Simulation summary

The recoil ejection of SiF from the surface of α-cristobalite SiO$_{2}$ (101) face, 4.9 single silanols per square nanometre, after adding 0.6 HF units per square nanometre (kick along the outward normal to the group SiF as a whole, which has 3 Si-O bonds to the surface and whose Si lies 3.13 Å below the highest atom, 1.63 nm² cell at 0 K) was studied in r²SCAN molecular dynamics (remark: not checked against measurements), where its outward kinetic energy left to the SiF once it has escaped (estimated after a recoil of 27.94 eV) equals 1.03 eV and its outward kinetic energy left to the SiF once it has escaped (estimated after a recoil of 28.84 eV) equals 3.75 eV.